Computed values

Y5AgSe8 [F-43m]
functional: r²SCAN
remark: signs depend on the cell's orientation
SHG coefficient d14: 9.03 pm/V